Calculated properties

According to the study of adsorption in HSE06+D4 (starting from r2SCAN's structures), the (0001) surface of As₂CaPt₂Zr in P6₃/mmc, hexagonal has an adsorption energy of H by HSE06+D4 of -0.33 eV, an adsorption energy of S by HSE06+D4 of -1.68 eV and an adsorption energy of H less that of S by HSE06+D4 of 1.34 eV.
According to the study of adsorption in HSE06+D4 (starting from r2SCAN's structures), the (100) surface of praseodymium vanadate in I4₁/amd, tetragonal has an adsorption energy of H by HSE06+D4 of -0.213 eV.